First-principles data

[HSE06] Ba2SrHf2O7 in I4/mmm: calculated widest gap near the Fermi level = 5.152 eV, calculated gap between filled and empty levels = 5.152 eV
[TM] Cs2AgIrCl6 in Fm-3m: calculated widest gap near the Fermi level = 0.857 eV, calculated gap between filled and empty levels = 0.857 eV
[PBE0] Ba3MoO6 in C2/m: calculated widest gap near the Fermi level = 4.061 eV, calculated gap between filled and empty levels = 4.061 eV
[r2SCAN+SOC] half-Heusler LiAlSi, substitutional germanium impurity at the silicon site, 1 of 16 replaced: calculated widest gap near the Fermi level = 0.249 eV, calculated gap between filled and empty levels = 0.249 eV